Simulation summary

1. Bi4Sb2Se4Te5 in Cm, two-dimensional (2D) nanosheet, thickness 1 layer: r2SCAN+D3(BJ) energy of cleavage 0.30 J/m2